DFT results

Within r²SCAN+rVV10, a short-circuited SrRuO3/KNbO3/SrRuO3 (001) capacitor with a tetragonal P4mm film and RuO2-terminated electrodes (17 cation planes thick, ending in KO, cubic perovskite SrRuO3 strained to fit the film, abrupt single-domain model, at the interface that the polarization points away from) (remark: not checked against measurements) is found to have an areal density of contacts from the film's O to the electrode's Ru of 6.3 per nm², a shortest length of contacts from the film's O to the electrode's Ru of 1.88 Å, a mean length of contacts from the film's O to the electrode's Ru of 1.88 Å, an areal density of contacts from the film's K to the electrode's O of 25.4 per nm², a shortest length of contacts from the film's K to the electrode's O of 2.86 Å and a mean length of contacts from the film's K to the electrode's O of 2.86 Å.
a short-circuited SrRuO3/PbTiO3/SrRuO3 (001) capacitor with a tetragonal P4mm film and RuO2-terminated electrodes (17 cation planes thick, ending in PbO, cubic perovskite SrRuO3 strained to fit the film, abrupt single-domain model, with Ba in place of all the outermost cations at its top interface, polarized away from the top interface, at the interface that the polarization points toward) was studied in r²SCAN+rVV10 (remark: not checked against measurements), where its areal density of contacts from the film's O to the electrode's Ru equals 6.6 per nm², its shortest length of contacts from the film's O to the electrode's Ru equals 2.09 Å, its mean length of contacts from the film's O to the electrode's Ru equals 2.09 Å, its areal density of contacts from the film's Pb to the electrode's Ru equals 26.6 per nm², its shortest length of contacts from the film's Pb to the electrode's Ru equals 3.29 Å and its mean length of contacts from the film's Pb to the electrode's Ru equals 3.29 Å.
a ferroelectric Pca2_1 Hf0.5Zr0.5O2(111) film sandwiched between Ru(0001) electrodes under short-circuit conditions (6 cation planes thick, ordered alloy, at -1% biaxial strain, hcp Ru strained to fit the film, abrupt single-domain model, polarization counted from cubic fluorite, at the interface that the polarization points toward) was studied in r²SCAN+rVV10 (remark: not checked against measurements), where its areal density of contacts from the film's O to the electrode's Ru equals 6.8 per nm², its shortest length of contacts from the film's O to the electrode's Ru equals 2.04 Å, its mean length of contacts from the film's O to the electrode's Ru equals 2.10 Å, its areal density of contacts from the film's Zr to the electrode's Ru equals 18.0 per nm², its shortest length of contacts from the film's Zr to the electrode's Ru equals 2.95 Å and its mean length of contacts from the film's Zr to the electrode's Ru equals 3.41 Å.
a ferroelectric Pca2_1 HfO2(111) film sandwiched between Ru(0001) electrodes under short-circuit conditions (6 cation planes thick, hcp Ru strained to fit the film, abrupt single-domain model, polarization counted from cubic fluorite, at the interface that the polarization points toward) was studied in r²SCAN+rVV10 (remark: not checked against measurements), where its areal density of contacts from the film's O to the electrode's Ru equals 6.7 per nm², its shortest length of contacts from the film's O to the electrode's Ru equals 2.05 Å, its mean length of contacts from the film's O to the electrode's Ru equals 2.09 Å, its areal density of contacts from the film's Hf to the electrode's Ru equals 31.2 per nm², its shortest length of contacts from the film's Hf to the electrode's Ru equals 2.96 Å and its mean length of contacts from the film's Hf to the electrode's Ru equals 3.35 Å.
a (001)-oriented ferroelectric KNbO3 film (P4mm) sandwiched between short-circuited ruthenium-terminated RuAl(001) electrodes (17 cation planes thick, ending in KO, CsCl-type RuAl strained to fit the film, abrupt single-domain model, at the interface that the polarization points away from) was studied in r²SCAN+rVV10 (remark: not checked against measurements; the electrode is strained by up to 5.8%), where its areal density of contacts from the film's O to the electrode's Ru equals 6.3 per nm², its shortest length of contacts from the film's O to the electrode's Ru equals 1.91 Å, its mean length of contacts from the film's O to the electrode's Ru equals 1.91 Å, its areal density of contacts from the film's K to the electrode's Ru equals 31.7 per nm², its shortest length of contacts from the film's K to the electrode's Ru equals 2.69 Å and its mean length of contacts from the film's K to the electrode's Ru equals 3.42 Å.
a shorted capacitor of tetragonal (P4mm) BaTiO3 (001) between RuO2-ended SrRuO3(001) electrodes (13 cation planes thick, ending in BaO, cubic perovskite SrRuO3 strained to fit the film, abrupt single-domain model, at the interface that the polarization points away from) was studied in r²SCAN+rVV10 (remark: not checked against measurements), where its areal density of contacts from the film's O to the electrode's Ru equals 6.4 per nm², its shortest length of contacts from the film's O to the electrode's Ru equals 1.99 Å, its mean length of contacts from the film's O to the electrode's Ru equals 1.99 Å, its areal density of contacts from the film's Ba to the electrode's O equals 25.4 per nm², its shortest length of contacts from the film's Ba to the electrode's O equals 2.87 Å and its mean length of contacts from the film's Ba to the electrode's O equals 2.87 Å.
Within r²SCAN+rVV10, a shorted capacitor of monoclinic (P21/c) ZrO2 (001) between Ru(0001) electrodes (8 cation planes thick, clamped to the polar phase's lattice, twofold axis a along the polar phase's long axis, hcp Ru strained to fit the film, abrupt single-domain model, at the wider of its two interfaces) (remark: not checked against measurements; the electrode is strained by up to 5.5%) is found to have an areal density of contacts from the film's O to the electrode's Ru of 11.3 per nm², a shortest length of contacts from the film's O to the electrode's Ru of 2.11 Å, a mean length of contacts from the film's O to the electrode's Ru of 2.18 Å, an areal density of contacts from the film's Zr to the electrode's Ru of 26.3 per nm², a shortest length of contacts from the film's Zr to the electrode's Ru of 2.89 Å and a mean length of contacts from the film's Zr to the electrode's Ru of 3.32 Å.